When aqueous [Mn(OH)2(H2O)4]⁺ (octahedral, quintet) is calculated with ωB97M-V/SMD//B3LYP-D4 with no outer waters, the Mn-OH bond order (Wiberg) is 0.59, the smallest Wiberg bond order among the Mn–OH2 bonds is 0.19 and the greatest Mn–Ow Wiberg index among the water ligands is 0.21.
We ran ωB97M-V/SMD//B3LYP-D4 with no outer waters on [Mn(OH)4(H2O)2]- in aqueous media (quintet complex with an octahedral structure) (remark: a structure keeps a stray imaginary mode) and found that its Mn-OH bond order (Wiberg) is 0.47 and its Wiberg bond order between Mn and coordinated water is 0.09.